Simulation summary

With transition-state theory on rev-vdW-DF2//r²SCAN+rVV10, we obtain for Si(NCO)4 adsorbed on amorphous SiO₂ surface bearing 4.1 OH groups per nm² (1.45 nm² slab cell, gas phase at 10 Pa) (remark: not checked against measurements; one patch of a glass that a learned potential made; the reference surface relaxed to a lower form; the slab has a lower form) a log10 θ_eq of the intact molecule at 250 °C, neglecting reactions of -7.5.

Calculations on an inhibitor layer of pentanenitrile (bound by BuCN → C5H8N* + ½ H2) on bare Mo(110) (1.54 nm² cell) with rev-vdW-DF2//r²SCAN+rVV10 (remark: r2SCAN+rVV10 missed its lab check on layers' densities and losses) yield a θ_sat, until sites run out or further molecules gain over 2.0 eV less than the first of 2.6 molecules per nm².

Calculations on a C atom (bonded to 4 Si at 1.85 to 1.92 Å; 3.1 Å from the defect's centre; 5.3 Å into the 4H-SiC from the interface) at a C vacancy (charge +2; 3.8 Å into the 4H-SiC from the interface) in a stack of SiO₂/4H-SiC(112̄0) interface with HSE06 (remark: one small model of the interface) yield a ground-state intrinsic atomic orbital charge q_IAO of C of -1.04 e.

Calculations on an M-phase (P21/c) HfO₂ (011) film with 8 layers of metal ions and vacuum on both sides (uncapped, biaxial strain: -1.5%) with r²SCAN+rVV10 (remark: not checked against measurements) yield a separation of cation layers 1 and 2 (layer 1 outermost, mean of the two faces) of 1.390 angstrom, a separation of cation layers 2 and 3 (layer 1 outermost, mean of the two faces) of 2.191 angstrom, a separation of cation layers 3 and 4 (layer 1 outermost, mean of the two faces) of 1.554 angstrom and a separation of cation layers 4 and 5 (layer 1 outermost, mean of the two faces) of 2.148 angstrom.

With r²SCAN on r²SCAN+rVV10 geometries, we obtain for a C atom (bonded to H, O and 2 C) of intact adsorbed iPrOH on clean TiN(100) slab (adsorbed at a surface density of 0.86 × 10¹⁴ per cm²) (remark: the hole is probably overscreened in this small cell) a Bader charge on C in the core-hole state, including the charge of the hole of -0.62 e and a Bader electron gain ΔN of the adsorbate in response to core ionization (overestimates the transferred charge) of 0.50.

With ωB97M-V//ωB97X-D3(BJ), we obtain for the gas-phase dissociation ZrF(NMe2)2⁺ → ZrF(NMe2) + NMe2⁺ (remark: not checked against measurements; a ground state's spin is unsure; the ion is taken intact, though it has a lower isomer) a dissociation energy at 0 K of 7.06 eV.

With ωB97M-V//ωB97X-D3(BJ), we obtain for the ZrCl₃(AsH₃) + Cl⁺ dissociation channel of isolated ZrCl₄(AsH₃)⁺ (remark: not checked against measurements) a dissociation energy at 0 K of 8.14 eV.

Calculations on wurtzite Al₀.₇₅Sc₀.₂₅N co-doped with Ca (8.33% of cation sites) and Ti (8.33% of cation sites) (zero stress, one Al₂₈Sc₁₂Ti₄Ca₄N₄₈ special quasirandom structure (SQS)) with PBEsol (remark: the same calculation in r2SCAN+rVV10 missed its lab check) yield an optical dielectric constant normal to the c-axis of 5.74 and an ε∞ (E ∥ c) of 6.09.

With HSE06, we obtain for F on O's site in a stack of amorphous SiO2 between Ru(0001) electrodes with 1.1 more O per nm² (2.4 Å from the electrode's outer plane at interface 1, at a site bonded to 1 Ru + 1 Si, 10.5×10¹³ per cm²) (remark: one site in one model; run without spin; not checked against measurements) an E_f at the electrode's E_F (F₂ and O₂ molecule references) of -0.84 eV.

Calculations on the reaction H2* + Cl* → HCl* + H* on Al-terminated θ-CuAl2(001) with rev-vdW-DF2 yield a length of the breaking H-H bond at the TS of 1.19 angstrom, a forming H-Cl bond distance at the TS of 1.45 angstrom, a magnitude of the imaginary vibrational wavenumber at the saddle point, slab kept rigid of 324 cm^-1, a q_Bader(ads) at the TS of -0.94 e and a ZPE correction to the forward barrier of -0.04 eV.

Calculations on a single Si vacancy at the mixed Si/Zr-terminated ZrSi(111) surface (CrB type) (lowest-energy termination, no surface reconstruction) with PBEsol + transition-state theory with r²SCAN vibrations (remark: the same calculation in r2SCAN missed its lab check on pure metals' adatoms) yield a log10 of the defect diffusivity perpendicular to [11̄0] in cm²/s at 300 °C of -29.8, a log10 surface mass diffusivity δD [cm³/s], stoichiometric crystal, across [11̄0], 100 °C of -81.9, a log10 surface mass diffusivity δD [cm³/s], stoichiometric crystal, across [11̄0], 300 °C of -56.2 and a log10 surface mass diffusivity δD [cm³/s], stoichiometric crystal, across [11̄0], 400 °C of -49.1.

With PBEsol, we obtain for the band of the Hf-Cl stretch of Cl bonded to Hf (the higher in wavenumber of 2 such; one mode per cell) at the reacting site after the step HfCl4 → HfCl3* + Cl* on clean Si(100)-p(2×2) with buckled dimers (lateral cell size 1.2 nm²) (remark: the product may have lower forms) a vibrational frequency in the harmonic approximation of 389 cm^-1.

With RPBE on r²SCAN+rVV10 geometries, we obtain for one W atom on free-standing monolayer 1H-WSe2 with one W vacancy (remark: the same calculation in r2SCAN+rVV10 missed its lab check) a binding energy at the most stable site, relative to the free atom (positive = bound) of 12.79 eV and an energy at the most stable site relative to an adatom on the pristine sheet of -12.21 eV.

Calculations on the step edge parallel to [11̄0] between (110) terraces of moly disilicide (C11b structure, unreconstructed, one layer high, from the vicinal (2 2 -1) surface with terraces 15.6 Å wide, third lowest-energy edge termination in PBEsol at midway chemical potentials, whose least coordinated atom is Mo with 5 neighbours, with 1 fewer Si atom per period than the crystal and its terraces would have) with LDA on rescaled PBEsol geometries (remark: the same calculation in r2SCAN+rVV10 missed its lab check) yield a step energy per repeat unit at the midpoint of the pure-element chemical potential limits of 1568 meV, a ledge energy per unit length at the centre of the chemical potential window set by the pure elements of 348.6 meV/Å, an E_step per period (Mo-rich, μ_Mo = μ of pure Mo) of 1132 meV and an E_step per period (Si-rich, μ_Si = μ of pure Si) of 2004 meV.

Calculations on the (331) face of cubic cobalt disilicide (space group Fm3̄m) (outer planes as cut: Si/Co/Si/Si at depths of 0.0/0.3/0.6/1.2 Å) with optB88-vdW//rev-vdW-DF2 (remark: not checked against measurements) yield a surface energy σ of 1.7 J/m².

With r²SCAN+rVV10, we obtain for a single Cu adatom at an A-type step on Cu(111) with 50% Si in the edge row, at every other site (remark: this method missed its lab check on barriers; the added element's arrangement is assumed) an energy barrier for adatom hops across the upper terrace of 0.098 eV, a step-edge diffusion barrier (hopping along the step's foot) of 0.440 eV, an interlayer hopping barrier E_a, upper step edge → lower terrace of 0.312 eV, an E_ES (hopping), descent saddle relative to terrace saddle of 0.302 eV, an E_a for step descent by exchange (initial state at the upper step edge) of 0.230 eV and an additional step-edge barrier for exchange descent, taken as descent saddle energy minus terrace saddle energy of 0.220 eV.

Calculations on a Ga atom (bonded to 6 O; 3.02 Å from the defect) at interstitial H (charge -1; as H on metal; nearest metals Ga at 1.6 Å, Ga at 2.6 Å, In at 2.7 Å, Zn at 2.9 Å and Ga at 3.0 Å) in InGaZnO₄ in the amorphous state with HSE06 on r²SCAN geometries (remark: such values missed their lab check; a learned potential made the glass; usually not the lowest form at this charge; the sign means little, as η is near 1) yield a ⁷¹Ga QCC (C_Q) of 9.1 MHz.

With HSE06, we obtain for oxygen vacancy near the HfO₂/Si(001) interface (0.3 Å into the amorphous HfO2 from interface 1, the upper (001) face of Si against HfO2) (remark: one site in one model; one charge is only metastable; the defect moves or rebonds away from this site; a nearby site is lower; a lower structure may be missing; this method missed its lab check) a (+2/0) charge transition level above the Si VBM of -0.21 eV.

With PBE0-D3(BJ)/SMD//B3LYP-D4 with no outer waters, we obtain for PbF(H₂O)₃+ + F- = PbF₂(H₂O) + 2 H₂O (aqueous) (remark: the same calculation in ωB97M-V/SMD missed its lab check; the method's mean absolute error on like measurements is 8.8 log units) a log₁₀ K_bind (25 °C) of 14.7.

Calculations on B at a vacancy trap on the Al sublattice of tetragonal titanium monoaluminide (space group P4/mmm) (B adjacent to 8 Ti and 4 Al, including the cost of creating the vacancy, B₂H₆ as B source with H₂ as by-product, elemental reservoir for the removed Al) with RPBE on rescaled r²SCAN geometries (remark: not checked against measurements; run without spin, though r2SCAN would give the crystal moments) yield an E_sol (no ZPE) of 1.88 eV and a zero-point-corrected dissolution energy (zero-point term from r²SCAN) of 1.48 eV.

In experiments on Cu2O (Pn-3m), the formation enthalpy is -167.4 kJ/mol (298 K). With RPBE//rev-vdW-DF2, we obtain for cuprite red copper oxide (remark: not checked against measurements) an E_form of -0.3 eV per atom.

With r2SCAN, we obtain for amorphous In-Hf oxide (In:Hf = 5:1) (remark: a learned potential made the glass; not checked against measurements) a percentage of O atoms with coordination number 2 of 0 %, a percentage of O atoms with coordination number 3 of 34 %, a percentage of O atoms with coordination number 4 of 65 % and a percentage of O atoms with coordination number 5 of 1 %.

With LAK on r²SCAN geometries, we obtain for an O atom (bonded to 2 Ga and 2 Zn; 3.33 Å from the defect) at interstitial H (charge +1; as a hydroxyl; nearest metals Zn at 2.4 Å, Ga at 2.5 Å, Zn at 2.7 Å, Zn at 2.7 Å and Zn at 2.7 Å) in amorphous oxide with a metal composition of In:Ga:Zn = 1:1:4 (remark: such values missed their lab check; a learned potential made the glass; includes a lasting rearrangement of the glass) a NQCC C_Q for ¹⁷O of 2.43 MHz.

Calculations on HCl-mediated In–N bond scission in the InN model cluster InCl₂(H₂O)-NH₂ in water (via initial addition of the incoming ligand to the metal, 1 M etchant as a preformed complex, 3 added explicit waters) with ωB97M-V/SMD//B3LYP-D4 (remark: this method missed its lab check; the metal has fewer neighbors than in many solids, so may react far more easily than its film; the metal may hold too few waters; ωB97M-V's barriers on metals are below measured ones) yield a ΔG‡ at 25 °C (maximum rise in G from the reactants or any prior minimum) of 49.4 kJ mol⁻¹ and a log₁₀(k_TST/s⁻¹) per bond (25 °C, [preassociated etchant] = 1 M) of 4.1.

Calculations on the reaction Ru(PhEt)(Et-chd) → Ru(PhEt)* + Et-chd* (Ru(PhEt)(Et-chd) = (1-ethyl-1,4-cyclohexadiene)(ethylbenzene)ruthenium) at a full inhibitor layer of trimethoxy(propyl)silane (bound by Si(nPr)(OMe)3 → SiC6H15O3* + ½ H2; 1.9 per nm²) on bare Ru(0001) slab (1.57 nm² slab cell, gas phase at 10 Pa) with transition-state theory on rev-vdW-DF2//r²SCAN+rVV10 (remark: not checked against measurements; a higher saddle may lie on the way; a spectator ligand has slipped on or left its metal; from a constrained structure, not a true saddle; the inhibitors move aside, over an unknown barrier; with estimated vibrations) yield a log10 of the rate constant of the reverse reaction in s⁻¹ at 250 °C of -3.1.

With harmonic transition-state theory on r²SCAN+rVV10//rev-vdW-DF2, we obtain for the reaction CH₃NH* → CH₃* + NH* on Si-terminated IrSi(011) (axes b < a < c) (remark: the same calculation in rev-vdW-DF2 missed its lab check on barriers) a log10 k_f(200 °C) in s⁻¹ of -16.7, a log10 k_f(300 °C) in s⁻¹ of -11.5, a log10 k_f(400 °C) in s⁻¹ of -7.8 and a log10 of the backward rate constant in site⁻¹ s⁻¹ at 300 °C and unit coverages of -10.2.

Calculations on tetragonal ditantalum silicide (space group I4/mcm) (monocrystalline, zero surface specularity, mean over crystallographic orientations) with r²SCAN+SOC + a Boltzmann size-effect model (remark: not checked against measurements; its bulk resistivity comes from a calculation that missed its lab check) yield a resistivity of a 5 nm wide square wire at 295 K of 88.1 μΩ-cm, a resistivity of a 10 nm wide square wire at 295 K of 63.4 μΩ-cm, a resistivity of a 20 nm wide square wire at 295 K of 51.1 μΩ-cm and a resistivity of a 50 nm wide square wire at 295 K of 44.2 μΩ-cm.

Calculations on Si incorporated on the Se sublattice (Si_Se) in γ-indium(II) selenide (site 3a, first coordination shell 3 × In, average site–In distance 2.65 Å) with r²SCAN+rVV10 (remark: this charge state isn't settled) yield a minimum Si–In interatomic distance in charge state 0 of 2.53 angstrom and a distance of the Si atom from the lattice site, charge 0 of 0.11 angstrom.

Calculations on cubic gold dialuminide (space group Fm3̄m) (fluorite, sheared on the (001) plane in the [100] direction, all other stresses relaxed to zero) with r2SCAN (remark: the structure may change to another form before the highest stress) yield a d_min(Al–Al) at peak stress (neighbor pairs of the unstrained lattice) of 2.79 angstrom, a largest separation of initially neighboring aluminum atoms at the highest stress reached of 3.86 angstrom, a shortest Au–Al bond length at peak stress among bonds present in the unstrained crystal of 2.6 angstrom and a length of the longest original Au–Al bond at the stress maximum of 2.66 angstrom.

With RPBE//rev-vdW-DF2, we obtain for the reaction Al(N(CH3)2)(CH3)* → Al(CH3)* + N(CH3)2* on W(110) an intrinsic activation energy of the surface step, from the adsorbed reactant of 0.29 eV.

With ωB97M-V/SMD//B3LYP-D4 with 12 explicit outer waters and a learned potential's vibrations, we obtain for the aqueous conversion of [MnF3(H2O)3]⁻ (octahedral, sextet) to [MnF3(H2O)2]⁻ (square pyramidal, sextet) (reaction balanced with liquid water) (remark: not checked against measurements; unsure by about 10 kJ/mol) a Gibbs energy change under standard-state conditions at 25 °C of 13.0 kJ mol⁻¹.

With HSE06 on r²SCAN geometries, we obtain for an O atom (bonded to 1 In and 2 Zn; 3.93 Å from the defect) at an O vacancy holding two H (charge 0; as two H on metals; the missing O was bonded to 4 In; nearest metals In at 1.9 Å, In at 2.2 Å, In at 2.4 Å, In at 2.4 Å and Ga at 3.4 Å) in amorphous In-Ga-Zn oxide (In:Ga:Zn = 3:1:2) (remark: such values missed their lab check; a learned potential made the glass) a NQCC C_Q for ¹⁷O of 4.47 MHz.